Simulation summary

Q: What does SevenNet-l3i5 (machine-learned potential) give for orthorhombic InGaPSb (space group Pmm2)?
A: The ΔE<sub>mix</sub> vs. P-4m2 Ga<sub>2</sub>PSb and P-4m2 In<sub>2</sub>PSb is -3.085 meV atom⁻¹.

Task: estimate the DFT (PBE) result for orthorhombic InGa<sub>3</sub>P<sub>2</sub>Sb<sub>2</sub> (space group Fmm2) (remark: doubtful: it includes the strain energy of another functional's geometry).
Answer: ΔE<sub>mix</sub> vs. P-4m2 Ga<sub>2</sub>PSb and P-4m2 In<sub>2</sub>PSb 8.036 meV atom⁻¹